Simulation summary

Crystal  Symmetry  System  Theory  Remark  Volume [Å³/atom]
Pb2BiTaO6  P4/mmm, #123  at p = 4 GPa  MACE-MPA-0 (machine-learned potential)  -  15
BaPt3B  P4mm  -  PET-OMat-S (machine-learned potential)  -  18
Hf6PtSn  P3, #143  -  PET-MAD-S 1.6 (machine-learned potential)  -  21
TaW5Mo4  P4/mmm, #123  biaxial ε∥ = +1.5%, (001) plane  PBEsol  -  16
InGaSb2  P3m1, #156  -  HSE12s  -  32
Ba2HfGeO6  P4/mmm, #123  -  LDA  -  13
Pt2TiTeSe5  Cm  -  optPBE-vdW  doubtful: it relaxed to a cell whose proportions differ from the given one's by over 8%  24
NaCaP  F-43m  -  HSE06  -  26
Pd6CoIn2  C2/m, #12  -  PBEsol  -  15
Ge4Si3C  R3m, #160  -  r2SCAN  -  19
GaBN2  P-6m2, #187  at p = 1 GPa  rev-vdW-DF2  -  12
AgLi2IrH6  P-3m1, #164  biaxial ε∥ = +1%, (0001) plane  r2SCAN  -  11